First-principles data

harmonic transition-state theory on r²SCAN+rVV10//rev-vdW-DF2 gives SiH2Cl2* → SiHCl2* + H* on Br-precovered, Si-terminated Mo3Si(110) (7.4 Br/nm²) (simulation cell of 1.35 nm² in the surface plane) (remark: the same calculation in rev-vdW-DF2 missed its lab check on clean surfaces' barriers; an adsorbed state may be short-lived; the saddle has no imaginary mode on a rigid slab; the layer rearranges into a higher form than its reference, and a lower one may exist) a log10 k_b (s⁻¹ per site, unit coverages) at 300 °C of 11.4.
r²SCAN ΔSCF on HSE06 geometries gives an O atom (bonded to 1 H at 1.00 Å and 3 Hf at 2.17 to 2.31 Å; bonded to the added H; 3.3 Å into the amorphous HfO2 from the interface) at an O vacancy with added 2 H (charge +4; 1.0 Å into the amorphous HfO2 from the interface) in a stack of a-HfO2/a-InGa3Zn2O8 stack (remark: atoms' shifts narrowly missed their lab check; one small model of the interface; includes a wider rearrangement of the stack; the passivant doesn't stay bonded at the defect) an O 1s BE shift vs. the same atom without the defect of 1.91 eV.
RPBE//r²SCAN+rVV10 gives the reaction O-H* + TiCl4 → O-TiCl3* + HCl (first ligand exchange) on hydroxylated m-HfO2(-111) surface with 2.3 nm⁻² terminal OH, 2.3 nm⁻² bridging OH and 2.3 nm⁻² H2O (periodic cell with a 1.31 nm² cross section) (remark: not checked against measurements; other bonds change too) an energy of the separated products relative to the separated reactants of 0.13 eV, a ΔE (separated reactants → adsorbed products, before desorption) of 0.26 eV and an energy of desorption of the volatile reaction product of -0.13 eV.
r²SCAN predicts that an O atom (bonded to 4 Zn; to 5 Zn without the defect; 2.29 Å from the defect) at an O vacancy (charge +2; the missing O was bonded to 4 Zn; nearest metals Zn at 1.8 Å, Zn at 1.9 Å, Zn at 2.0 Å, Zn at 2.1 Å and Zn at 3.0 Å) in amorphous InZnO_x (In/Zn = 1/3) (remark: not checked against measurements; a learned potential made the glass; without the cell's charged background, about 0.2 eV higher per unit of positive charge; with the core hole its sign may differ) has an O 1s binding energy shift in the initial-state approximation, relative to the O mean in the pristine film of 0.03 eV and an initial-state O 1s core-level binding energy shift relative to the same atom in the defect-free structure of 0.29 eV.
PBEsol on r²SCAN geometries gives W_i in amorphous TiB2 (seeded in the largest open-volume sites and relaxed, site-averaged) (remark: the same calculation in r2SCAN missed its lab check; a learned potential made the glass; the glass settled further at some sites; an estimate, as the glass settled further at some sites; single hops understate the barrier to diffusion) an insertion energy at the transition state of the easiest hop, with respect to bulk W of 2.02 eV.
r²SCAN with a full core hole predicts that an O atom (neighbours In at 2.10 Å (which has 5 O), In at 2.14 Å (5 O), In at 2.18 Å (5 O); 2.86 Å from the defect) at an O vacancy (charge +2; the missing O was bonded to 4 In; nearest metals In at 2.2 Å, In at 2.4 Å, In at 2.7 Å, In at 2.7 Å and In at 3.3 Å) in amorphous InGaO_x (In/Ga = 3/1) (remark: such values missed their lab check; a learned potential made the glass; includes a lasting rearrangement of the glass) has a change in oxygen K-edge X-ray absorption onset energy from that of the same atom without the defect of -0.75 eV and an O K-edge absorption centroid shift relative to the same atom without the defect of 0.06 eV.
rev-vdW-DF2 gives the elementary step Si3H8* → SiH3SiH2* + SiH3* on CoSi(100) (Co/Si termination) precovered with 3.4 CH2CHCH2 per nm² (simulation cell of 1.17 nm² in the surface plane) (remark: the barrier may be far too high, as the path may not begin at the reactant's lowest pose; the layer rearranges into a higher form than its reference, and a lower one may exist; a lower path, on which other bonds change too, may exist) a d_TS(Si–Si) of the breaking bond of 3.55 Å, a TS imaginary mode frequency with a frozen slab (absolute value) of 135 cm^-1, a net adsorbate charge at the transition state from Bader analysis of -0.02 e and a ZPE correction to the forward barrier of -0.01 eV.
ωB97M-V/C-PCM//B3LYP-D4 gives aqueous HCl attack on the Sn-O bond joining Sn(OH)3 and OIn(OH)2(H2O) in a cluster model of an In/Ga/Zn/Sn oxide like IGZO or ITO (route starting with metal binding of the new group, in 1 M pre-associated etchant with 3 extra explicit solvent waters) (remark: this method missed its lab check; the change with temperature is unreliable; the metal has fewer neighbors than in many solids, so may react far more easily than its film; the metal may hold too few waters; ωB97M-V's barriers on metals are below measured ones; forms with a further bridge, which can be much lower, were left out) a per-bond log10 TST rate (rate in s⁻¹) for 1 M preassociated etchant at T = 80 °C of 6.7.
HISS gives N on O's site near the interface of amorphous Al2O3 on amorphous InGa3Zn2O8 (0.2 Å into the amorphous InGa3Zn2O8 from interface 1) (remark: one site in one model; a metastable level in HSE06; the glass itself may hold the carrier; includes a wider rearrangement of the stack; the same calculation in HSE06 missed its lab check) an ε(+2/+1) − E_VBM, a-InGa3Zn2O8 of 3.01 eV.
transition-state theory on HSE06-D3(BJ)//r²SCAN+rVV10 with a ωB97M-V cluster correction gives the etch step (*O)3SiF + HCl(g) → (*O)2SiClF + *OH (HCl breaking the Si-O back bond) on α-cristobalite SiO2(101) with 4.9 NH2 per 100 Å² (periodic slab with a lateral area of 1.63 nm²) (remark: r2SCAN+rVV10 missed its lab check on barriers; a proton is already shared or passed in the adsorbed state; the surface is metastable, as it has a lower form) a log₁₀[k(25 °C)/s⁻¹] for reaction from the adsorbed complex of -16.3, a log₁₀[k(250 °C)/s⁻¹] for reaction from the adsorbed complex of -3.8 and a log₁₀[k(600 °C)/s⁻¹] for reaction from the adsorbed complex of 2.9.
ωB97M-V/SMD//B3LYP-D4 predicts that SiF3–N(CH3)SiH3 + H2O (aqueous Si–N cleavage, SiCN cluster model) (in neat water with 3 additional explicit waters, associative route) (remark: this method missed its lab check) has a Gibbs free energy of the reactant complex relative to the separated reactants at 25 °C of 23.2 kJ/mol, a relative Gibbs energy of TS1 (Si-O formation, 25 °C, separated reactants taken as zero) of 38.1 kJ/mol, a free energy of intermediate 1 (adduct) at 25 °C with respect to the separated reactants of 12.4 kJ/mol, a relative Gibbs energy of TS2 (hydrogen transfer, 25 °C, separated reactants as zero) of 40.9 kJ/mol, a free energy of intermediate 2 (an adduct) with respect to the isolated reactants at 25 °C of -23.9 kJ/mol and a G_rel of the product complex (25 °C, reference: infinitely separated reactants) of -63.1 kJ/mol.
r²SCAN+rVV10 predicts that H₁ on bare anatase TiO2(101) (remark: not checked against measurements) has an adsorption energy relative to the free atom (negative = bound) of -2.286 eV.
PW6B95-D3(BJ)//ωB97X-D3(BJ) predicts that an intermediate of the gas-phase ligand exchange Ni(CH2CHCH2)Cp + Al(N(CH3)2)3 → Ni(N(CH3)2)Cp + Al(CH2CHCH2)(N(CH3)2)2 (singlet, with both the old and the new bonds) (remark: not checked against measurements) has a ΔH(298 K) relative to separated reactants of -61.9 kJ/mol.
HISS predicts that a Si dangling bond backed by two Si and one Ge near the SiO2/Si0.75Ge0.25(110) interface, with the Si0.75Ge0.25 strained to Si (0.8 Å into the Si0.75Ge0.25 from interface 2, total charge 0, reaction: Si-H → bare Si + H in a nearby bond) (remark: one path at one site in one model; more than one step, with one saddle converged; the same calculation in HSE06 missed its lab check) has a forward barrier height of 3.01 eV.
harmonic transition-state theory on optB88-vdW//rev-vdW-DF2 gives SiH4(ad) → SiH3(ad) + H(ad) on RuSi(110) (CsCl prototype, Ru/Si-terminated) with CO precoverage 6.2 nm⁻² (simulation cell of 0.97 nm² in the surface plane) (remark: the same calculation in rev-vdW-DF2 missed its lab check on clean surfaces' barriers) a log10 k_b (s⁻¹ per site, unit coverages) at 300 °C of 4.7 and a log10 of the reactive sticking coefficient at 300 °C, neglecting site blocking by the layer of -1.8.
RPBE predicts that the magnesium fluoride MgF2 in P42/mnm (rutile-type structure, shear on (110) along [001], other stresses relaxed) (remark: the same calculation in r2SCAN missed its lab check) has a theoretical shear strength at the first true-stress peak of 8.68 GPa.